1. hydroxylated α-Al2O3(0001) surface (15.3 bridging OH nm⁻²), reaction O-H* + InMe3 → O-InMe2* + CH4 (first ligand exchange), 1.37 nm² cell: RPBE//r2SCAN+rVV10 (remark: not checked against measurements) E_ads before reaction (negative = bound) 0.03 eV, overall reaction energy, from separated reactants to separated products -0.64 eV, reaction energy from separated reactants to separated products, best site found -0.70 eV, reaction energy excluding product desorption (separated reactants to adsorbed products) -0.49 eV, desorption energy of the gaseous product -0.15 eV
2. In single atom + 21.8° 5/7 tilt GB (B-B bonds) in free-standing h-BN monolayer: rev-vdW-DF2 on r2SCAN+rVV10 geometries (remark: the same calculation in r2SCAN+rVV10 missed its lab check) E_ads at the most favorable site, referenced to the isolated atom, positive for binding 0.75 eV, relative energy of the permeation transition state (reference: isolated atom) 6.19 eV, energy at the most stable site relative to an adatom on the pristine sheet -0.46 eV, transition-state energy for passing through the sheet, relative to an adatom on the pristine sheet 6.48 eV